Simulation summary

Within DFT-HSE06, Cs3Sb7 (R3m) is found to have a computed band gap of 1.10 eV.
Within DFT-HSE06, Mg2SiSe4 (I-4) is found to have a computed band gap of 3.24 eV.
AuLiF2 (P42/mcm) was studied in DFT-HSE06, where its computed band gap equals 1.99 eV.
RuB (ruthenium monoboride) (P63/mmc) was studied in DFT-r2SCAN, where its computed band gap equals 0.00 eV.
Within r²SCAN+U, V3Li5Te7O30 (P1) is found to have a computed band gap of 1.04 eV.
Within DFT-HSE06, NbTl3Te4 (P63) is found to have a computed band gap of 1.92 eV.
Within DFT-r2SCAN, Mn2CdCaO6 (Pmn21) is found to have a computed band gap of 1.19 eV.
Within r²SCAN+rVV10, CrMnRbTe3 (P3m1) is found to have a computed band gap of 0.00 eV.